gaseous RhMe3, name: trimethylrhodium
functional: binary-encounter-Bethe (BEB) theory on Hartree-Fock orbitals with an ωB97M-V threshold
remark: not checked against measurements; Hartree-Fock's electronic state may differ from DFT's
electron-impact ionization rate coefficient (Maxwellian electrons, kT = 2 eV): 6e-16 m³/s
electron-impact ionization rate coefficient (Maxwellian electrons, kT = 3 eV): 4e-15 m³/s
electron-impact ionization rate coefficient (Maxwellian electrons, kT = 5 eV): 2.3e-14 m³/s
electron-impact ionization rate coefficient (Maxwellian electrons, kT = 10 eV): 1.1e-13 m³/s

gaseous Si(OMe)2(OiPr), name: isopropoxodimethoxosilicon
functional: binary-encounter-Bethe (BEB) theory on Hartree-Fock orbitals with an ωB97M-V threshold
remark: not checked against measurements
electron-impact ionization rate coefficient (Maxwellian electrons, kT = 2 eV): 4.8e-16 m³/s
electron-impact ionization rate coefficient (Maxwellian electrons, kT = 3 eV): 3.3e-15 m³/s
electron-impact ionization rate coefficient (Maxwellian electrons, kT = 5 eV): 2.1e-14 m³/s
electron-impact ionization rate coefficient (Maxwellian electrons, kT = 10 eV): 1.2e-13 m³/s

gaseous YFCl2, name: dichlorofluoroyttrium
functional: binary-encounter-Bethe (BEB) theory on Hartree-Fock orbitals with an ωB97M-V threshold
remark: not checked against measurements; Hartree-Fock's electronic state may differ from DFT's
electron-impact ionization rate coefficient (Maxwellian electrons, kT = 2 eV): 1.6e-16 m³/s
electron-impact ionization rate coefficient (Maxwellian electrons, kT = 3 eV): 1.7e-15 m³/s
electron-impact ionization rate coefficient (Maxwellian electrons, kT = 5 eV): 1.3e-14 m³/s
electron-impact ionization rate coefficient (Maxwellian electrons, kT = 10 eV): 7.2e-14 m³/s

gaseous Pd(allyl)(OH), name: (allyl)(hydroxo)palladium
functional: binary-encounter-Bethe (BEB) theory on Hartree-Fock orbitals with an ωB97M-V threshold
remark: not checked against measurements; Hartree-Fock's electronic state may differ from DFT's
electron-impact ionization rate coefficient (Maxwellian electrons, kT = 2 eV): 3.9e-16 m³/s
electron-impact ionization rate coefficient (Maxwellian electrons, kT = 3 eV): 2.8e-15 m³/s
electron-impact ionization rate coefficient (Maxwellian electrons, kT = 5 eV): 1.8e-14 m³/s
electron-impact ionization rate coefficient (Maxwellian electrons, kT = 10 eV): 9.1e-14 m³/s

gaseous WH2Cl2, name: dichlorodihydridotungsten
functional: binary-encounter-Bethe (BEB) theory on Hartree-Fock orbitals with an ωB97M-V threshold
remark: not checked against measurements; Hartree-Fock's electronic state may differ from DFT's
electron-impact ionization rate coefficient (Maxwellian electrons, kT = 2 eV): 2.4e-16 m³/s
electron-impact ionization rate coefficient (Maxwellian electrons, kT = 3 eV): 2.1e-15 m³/s
electron-impact ionization rate coefficient (Maxwellian electrons, kT = 5 eV): 1.5e-14 m³/s
electron-impact ionization rate coefficient (Maxwellian electrons, kT = 10 eV): 7.9e-14 m³/s

gaseous InH2(NMe2), name: (dimethylamido)dihydridoindium
functional: binary-encounter-Bethe (BEB) theory on Hartree-Fock orbitals with an ωB97M-V threshold
remark: not checked against measurements
electron-impact ionization rate coefficient (Maxwellian electrons, kT = 2 eV): 5.7e-16 m³/s
electron-impact ionization rate coefficient (Maxwellian electrons, kT = 3 eV): 3.5e-15 m³/s
electron-impact ionization rate coefficient (Maxwellian electrons, kT = 5 eV): 1.9e-14 m³/s
electron-impact ionization rate coefficient (Maxwellian electrons, kT = 10 eV): 9.2e-14 m³/s

gaseous TaF4(OH), name: tetrafluoro(hydroxo)tantalum
functional: binary-encounter-Bethe (BEB) theory on Hartree-Fock orbitals with an ωB97M-V threshold
remark: not checked against measurements; Hartree-Fock's electronic state may differ from DFT's
electron-impact ionization rate coefficient (Maxwellian electrons, kT = 2 eV): 1.4e-17 m³/s
electron-impact ionization rate coefficient (Maxwellian electrons, kT = 3 eV): 2.6e-16 m³/s
electron-impact ionization rate coefficient (Maxwellian electrons, kT = 5 eV): 3.4e-15 m³/s
electron-impact ionization rate coefficient (Maxwellian electrons, kT = 10 eV): 3.1e-14 m³/s

gaseous Sn(SMe)4, name: tetrakis(methanethiolato)tin
functional: binary-encounter-Bethe (BEB) theory on Hartree-Fock orbitals with an ωB97M-V threshold
remark: not checked against measurements
electron-impact ionization rate coefficient (Maxwellian electrons, kT = 2 eV): 1.6e-15 m³/s
electron-impact ionization rate coefficient (Maxwellian electrons, kT = 3 eV): 1e-14 m³/s
electron-impact ionization rate coefficient (Maxwellian electrons, kT = 5 eV): 5.5e-14 m³/s
electron-impact ionization rate coefficient (Maxwellian electrons, kT = 10 eV): 2.5e-13 m³/s